First-principles data

GaGe2NaO6 (C2/c) / r²SCAN / calculated min. direct gap: 3.87 eV
Li3Np2Se6Y (C2/m) / HSE / calculated bandgap energy: 1.2 eV
4H-Cu (P63/mmc) / r²SCAN / DOS(EF): 0.30 per eV per atom
IrMn3V4 (Pmmm) / r²SCAN / closest V–Mn contact distance: 2.59 angstrom / closest V–Ir contact distance: 2.61 angstrom